Q: What does DFT-PBE give for Mo1 N2 Zr1 (R-3m) (under +2.25% shear between [0001] and [11-20])?
A: The D(E) averaged from about 0.2 eV below to about 0.2 eV above EF is 0.551 states/eV per atom, the energy relative to the unstrained structure is 3.369 meV per atom and the shear stress component is 4.284 GPa.

Q: What does rev-vdW-DF2 give for WTiSSe3 (P3m1)?
A: The D(E) averaged from about 0.2 eV below to about 0.2 eV above EF is 0.336 states/eV per atom.

Q: What does DFT-PBE give for a two-dimensional crystal of S4 Ta1 W1 (+3% in-plane biaxial strain)?
A: The D(E) averaged from about 0.2 eV below to about 0.2 eV above EF is 0.376 states/eV per atom, the energy relative to the unstrained structure is 26.65 meV per atom and the average in-plane stress σ2D (+ tensile, − compressive) is 4.406 N/m.

Task: estimate the DFT-PBE result for PtNiAl2 (P21) (-0.8% biaxial strain in the (010) plane) (remark: doubtful).
Answer: D(E) averaged from about 0.2 eV below to about 0.2 eV above EF 0.223 states/eV per atom

Task: estimate the DFT-PBEsol result for AuCoAs (P-62m).
Answer: D(E) averaged from about 0.2 eV below to about 0.2 eV above EF 0.988 states/eV per atom, spin polarisation near the Fermi level -58.41 % and max. atomic spin moment ms 0.889 μ_B

Task: estimate the WC result for Rh5 Y1 (P6/mmm).
Answer: D(E) averaged from about 0.2 eV below to about 0.2 eV above EF 1.235 states/eV per atom

Task: estimate the DFT-r2SCAN result for InC (P63mc) (on the lattice of InN).
Answer: D(E) averaged from about 0.2 eV below to about 0.2 eV above EF 0.747 states/eV per atom and mean carrier speed at the Fermi energy 4.541 10⁵ m/s

Task: estimate the PBE+U result for La2FeAlO6 (P4/mmm) (at 12 GPa).
Answer: D(E) averaged from about 0.2 eV below to about 0.2 eV above EF 0.034 states/eV per atom, spin polarisation near the Fermi level -2.51 % and max. atomic spin moment ms 4.298 μ_B

Q: What does DFT-PBE give for Ni1 Ru1 (Pm-3m)?
A: The D(E) averaged from about 0.2 eV below to about 0.2 eV above EF is 1.191 states/eV per atom and the mean carrier speed at the Fermi energy is 4.078 10⁵ m/s.

Q: What does DFT-PBEsol give for NbWO4 (Cmmm) (+1.6% uniaxial strain along [010])?
A: The D(E) averaged from about 0.2 eV below to about 0.2 eV above EF is 0.479 states/eV per atom, the energy relative to the unstrained structure is 4.511 meV per atom and the uniaxial stress σ (positive in tension) is 8.324 GPa.

Task: estimate the DFT (LDA) result for B33 CuZr.
Answer: D(E) averaged from about 0.2 eV below to about 0.2 eV above EF 0.896 states/eV per atom and relative energy E_rel vs. the CsCl-type polymorph -27.94 meV per atom

Task: estimate the LDA (VWN) result for Co1 Fe3 Mn1 Ni1 (P4mm) (under +3.6% shear between [001] and [110]) (remark: doubtful).
Answer: D(E) averaged from about 0.2 eV below to about 0.2 eV above EF 1.488 states/eV per atom, spin polarisation near the Fermi level 8.25 % and max. atomic spin moment ms 1.730 μ_B

Q: What does DFT-PBEsol give for Al2 Ga2 Sr1 (C2/m)?
A: The D(E) averaged from about 0.2 eV below to about 0.2 eV above EF is 0.246 states/eV per atom.

Q: What does PW91 give for Ge1 Pb1 (F-43m)?
A: The D(E) averaged from about 0.2 eV below to about 0.2 eV above EF is 0.174 states/eV per atom and the mean carrier speed at the Fermi energy is 8.158 10⁵ m/s.

Task: estimate the DFT-PBE result for L12 Pd3Fe (-2.4% (001) biaxial strain).
Answer: D(E) averaged from about 0.2 eV below to about 0.2 eV above EF 0.916 states/eV per atom, mean carrier speed at the Fermi energy 2.990 10⁵ m/s, spin polarisation near the Fermi level -50.65 %, max. atomic spin moment ms 3.273 μ_B, energy relative to the unstrained structure 11.33 meV per atom and average in-plane stress (tensile positive) -5.235 GPa
Experimentally, unstrained Pd3Fe (AuCu3 type, Pm-3m) has an ordered moment of 2.73 μB (for Fe, literature value, atomic order possibly incomplete).

Q: What does DFT-PBE give for sobolevskite (PdBi) (using the PdTe cell parameters)?
A: The D(E) averaged from about 0.2 eV below to about 0.2 eV above EF is 0.429 states/eV per atom and the mean carrier speed at the Fermi energy is 8.995 10⁵ m/s.

Task: estimate the LDA (VWN) result for Pt1 S4 V1 (P2/m) (pressure: 2 GPa).
Answer: D(E) averaged from about 0.2 eV below to about 0.2 eV above EF 0.446 states/eV per atom, spin polarisation near the Fermi level 67.87 % and max. atomic spin moment ms 0.992 μ_B

Task: estimate the PW91 result for L10 MnGa (P4/mmm) (at 3 GPa).
Answer: D(E) averaged from about 0.2 eV below to about 0.2 eV above EF 0.460 states/eV per atom, mean carrier speed at the Fermi energy 5.233 10⁵ m/s, spin polarisation near the Fermi level -26.00 % and max. atomic spin moment ms 2.495 μ_B

Task: estimate the DFT-r2SCAN result for fcc Ru.
Answer: D(E) averaged from about 0.2 eV below to about 0.2 eV above EF 1.037 states/eV per atom, mean carrier speed at the Fermi energy 7.102 10⁵ m/s, shear modulus (VRH average) 199.5 GPa, isotropic Young's modulus in the Voigt–Reuss–Hill (VRH) scheme 498.8 GPa, C11 507.6 GPa and C12 245.4 GPa
When Ru (P63/mmc) is measured, the shear modulus is 172.6 GPa. When Ru (hcp, P63/mmc) is measured, the Young's modulus is 414 GPa (293 K, static).

Task: estimate the DFT-PBE result for C1 In2 N1 (R-3m) (using the Sc2CN cell parameters).
Answer: D(E) averaged from about 0.2 eV below to about 0.2 eV above EF 0.398 states/eV per atom, mean carrier speed at the Fermi energy 5.326 10⁵ m/s, shear modulus (VRH average) 101.1 GPa, isotropic Young's modulus in the Voigt–Reuss–Hill (VRH) scheme 264.6 GPa, C11 362.9 GPa and C12 167.7 GPa

Q: What does rSCAN give for Hf1 N2 W1 (P-6m2)?
A: The D(E) averaged from about 0.2 eV below to about 0.2 eV above EF is 0.222 states/eV per atom and the mean carrier speed at the Fermi energy is 2.867 10⁵ m/s.

Task: estimate the optB88-vdW result for C1 Hf3 N2 (P-3m1) (-2% axial strain in the [0001] direction).
Answer: D(E) averaged from about 0.2 eV below to about 0.2 eV above EF 0.257 states/eV per atom

Q: What does DFT-PBE give for PtNi3Zn4 (R3) (on the lattice of PtNi3Al4)?
A: The D(E) averaged from about 0.2 eV below to about 0.2 eV above EF is 0.523 states/eV per atom.

Q: What does DFT (LDA) give for ordered Cd3Sb1.5As0.5 (R-3m)?
A: The D(E) averaged from about 0.2 eV below to about 0.2 eV above EF is 0.374 states/eV per atom.